Calculated properties

We ran r2SCAN+rVV10 on triclinic RuPoBr6 [P-1] and found that its D_calc is 5.17 g/cm^3, its decomposition energy (negative if stable) is 39 meV per atom, its cohesive energy E_c is 2.67 eV atom⁻¹ and its density of states at the Fermi level is 0.24 per eV per atom.

We ran DFT (r2SCAN) on Ca2Y2O5 [P-3] and found that its enthalpy of formation is -3.5 eV atom⁻¹.

We ran r2SCAN+rVV10 on Ba2Zn2Be2Mn2As2Te5 [I-4m2] and found that its D_calc is 5.63 g/cm^3, its decomposition energy (negative if stable) is 66 meV per atom and its cohesive energy E_c is 3.57 eV atom⁻¹.

When monoclinic BaAuInO4 [P2_1/c] is calculated with DFT (r2SCAN), the net magnetization is 0.0 μ_B/atom.

When triclinic Cu3SiO3 [P1] is calculated with DFT (r2SCAN), the enthalpy of formation is -1.4 eV atom⁻¹.

When V2OS3 [C2/m] is calculated with r2SCAN+rVV10, the V/N is 17 A^3/atom.

When trigonal NbV7Te8 [P-3m1] is calculated with hybrid DFT (HSE06), the computed band-gap energy (incl. SOC) is 0.77 eV.

We ran DFT (r2SCAN) on trigonal VCo3Zn2 [P-3m1] and found that its V/N is 12 A^3/atom.

When B20 cobalt monosilicide [P2_13] is calculated with revTPSS, the enthalpy of formation is -0.7 eV atom⁻¹. Experiment gives CoSi (P213) a formation enthalpy of -100.3 kJ/mol.

When orthorhombic TcNi2B2 [Imm2] is calculated with DFT (r2SCAN), the net magnetization is 0.0 μ_B/atom.

When hexagonal MgSiO3 (magnesium metasilicate) [P6_3/mmc] is calculated with DD-RSH-CAM, the computed E_gap is 6.9 eV. When MgSiO3 (enstatite, Pbca) is measured, the band gap is 8.8 eV (300 K, normal-incidence specular reflectance).

When cubic Sn2ClF3 [P2_13] is calculated with an optimally tuned hybrid (PBE-based, with a spin-orbit correction), the computed direct–fundamental bandgap difference (optimally tuned hybrid functional) is 0.00 eV.

We ran hybrid DFT (HSE06) on triclinic NiSO3·5H2O [P1] and found that its computed minimum vertical gap between the valence and conduction bands is 5.45 eV.

We ran r2SCAN+rVV10 on monoclinic YZrAsS5 [P2_1/c] and found that its enthalpy of formation is -1.5 eV atom⁻¹.

When tetragonal Ta4MoC4 [P4/nmm] is calculated with DFT (r2SCAN), the net magnetization is 0.0 μ_B/atom.

We ran r2SCAN+U on FeF3 [P63/m] and found that its enthalpy of formation is -2.6 eV atom⁻¹. Experimentally, FeF3 (R-3c) has a formation enthalpy of -1042.3 kJ/mol, or -2.7007 eV/atom (298 K).

When monoclinic TiRu2P3 [C2/m] is calculated with r2SCAN+rVV10, the D_calc is 6.54 g/cm^3, the decomposition energy (negative if stable) is 190 meV per atom, the cohesive energy E_c is 5.55 eV atom⁻¹ and the density of states at the Fermi level is 0.47 per eV per atom.

We ran r2SCAN+rVV10 on monoclinic Bi2IrVTe6 [C2/m] and found that its net magnetization is 0.0 μ_B/atom.

We ran PBEsol+DMFT at 600 K with a fixed double counting on cubic TiCo7 [Fm-3m] (double counting: fixed, bands: pbesol, kelvin: 600) and found that its proportion of states on the magnetic ions at the poorer edge of the DMFT band gap, defined as 0 if the gap is absent or set by a broad band is 0.00 %.

When orthorhombic Fe3Ir3Ga2B [Fmm2] is calculated with r2SCAN+rVV10, the net magnetization is 1.0 μ_B/atom.

We ran PBEsol+DMFT at 600 K with a fixed double counting on monoclinic NaCo2S4 [P2/m] (double counting: fixed, bands: pbesol, kelvin: 600) and found that its proportion of states on the magnetic ions at the poorer edge of the DMFT band gap, defined as 0 if the gap is absent or set by a broad band is 0.00 %.

We ran DFT (r2SCAN) on hexagonal VWFe6 [P-6m2] and found that its net magnetization is 1.4 μ_B/atom.

We ran DFT (r2SCAN) on tetragonal FeRuPd2 [I4/mmm] and found that its D_calc is 10.74 g/cm^3, its decomposition energy (negative if stable) is 213 meV per atom, its cohesive energy E_c is 4.70 eV atom⁻¹ and its density of states at the Fermi level is 0.51 per eV per atom.

When hexagonal Ti4MnC3 [P6_3/mmc] is calculated with DFT (r2SCAN), the maximum on-site magnetic moment is 3.90 μB, the J_s is 0.00 T, the spin polarization ratio at the Fermi energy (absolute value) is 0.00 % and the energy of the lowest non-ferromagnetic order relative to the ferromagnetic state is -15 meV per magnetic atom.